DFT results

r²SCAN+rVV10 gives the 121Sb Mössbauer spectrum of La3ZrSb5 in P63/mcm a mean isomer shift against InSb of 0.32 mm/s.

r2SCAN gives iridium-193 Mössbauer spectra of IrNi₃ in Imm2 an isomer shift against Ir metal (Ir) of 1.07 mm/s.